Simulation summary

| Formula | Symmetry | Theory | Remark | Formation energy [eV/atom] | expt. |
|---|---|---|---|---|---|
| ThPtPb | P-62m | r2SCAN meta-GGA | - | -0.86 | - |
| Ti2VC3 | I4/mmm | SCAN | doubtful: it includes the strain energy of another functional's geometry | -0.86 | - |
| Eu2Pt2Sn | P4/mbm | PBE+U | - | -0.78 | - |
| Si5C4Ge | R3m | r2SCAN meta-GGA | doubtful: it includes the strain energy of another functional's geometry | -0.04 | - |
| CoRhAl4 | R-3m | DFT (PBE) | - | -0.49 | - |
| Ga3PAsSb | Imm2 | revPBE | doubtful: it includes the strain energy of another functional's geometry | -0.25 | - |
| In2Al3P4As | R3m | DFT (PBEsol) | - | -0.39 | - |
| MoVN2 | P4/mmm | SevenNet-0 (machine-learned potential) | - | -0.58 | - |
| Ta3PdSi4 | Pm | MACE-MPA-0 (machine-learned potential) | doubtful: it relaxed to a cell whose proportions differ from the given one's by over 8% | -0.32 | - |
| CaMnFeBi2 | I-4m2 | PET-OMat-S (machine-learned potential) | - | 0.04 | - |
| PtNi3Al4 | Cmmm | DFT (PBEsol) | - | -0.75 | - |
| BaCaZr2O6 | Amm2 | DFT (PBE) | - | -3.24 | - |
| CaMg4Mn | P-6m2 | LAK | doubtful: it includes the strain energy of another functional's geometry | 0.08 | - |
| CuAu-ordered silver indium selenide | P-4m2 | SevenNet-l3i5 (machine-learned potential) | - | -0.42 | AgInSe2 (I-42d): formation enthalpy = -241.8 kJ/mol |
| NiGaAs | F-43m | DFT (PBE) | - | -0.26 | - |
| Ca2ZrRuO6 | C2/m | WC | doubtful: it includes the strain energy of another functional's geometry | -2.80 | - |
| Sn3GeSi2N8 | Pm | DFT (PBEsol) | doubtful | -0.28 | - |
| GaAlBP3 | C2221 | DFT (PBE) | - | -0.37 | - |
| AlB7N8 | Imm2 | DFT-LDA | doubtful: it includes the strain energy of another functional's geometry | -1.29 | - |
| Mg2CuPAs | P3m1 | PET-OMAD-S (machine-learned potential) | - | -0.36 | - |
| Zn2SeS | P3m1 | DFT (PBE) | - | -0.74 | - |
| NbTaSi2 | Cmmm | PET-MAD-S 1.6 (machine-learned potential) | - | -0.26 | - |
| Pb2BiTaO6 | Pmm2 | DFT (PBE) | doubtful: it includes the strain energy of another functional's geometry | -1.70 | - |
| Hf2TiMoO8 | P2/m | DFT (PBE) | - | -2.93 | - |
| Ag2Ta2P3Cl3 | Amm2 | SCAN | doubtful: it includes the strain energy of another functional's geometry | -0.39 | - |
| MoReS4 | P-3m1 | DFT (PBEsol) | doubtful: it includes the strain energy of another functional's geometry | -0.65 | - |
| CoW | Pmma | DFT (PBE) | doubtful: it includes the strain energy of another functional's geometry | 0.06 | - |
| inverse perovskite Sc3AlC | - | DFT (PBEsol) | - | -0.63 | - |
| Tl2Al5 | C2/m | PET-OMAD-S (machine-learned potential) | - | 0.15 | - |
| TiTaGe2 | Amm2 | DFT (PBEsol) | - | -0.37 | - |
| NaSn2AsBr2 | P-6m2 | DFT (PBEsol) | - | -0.74 | - |
| Nb2W3C2N3 | P-6m2 | DFT (PBE) | - | -0.47 | - |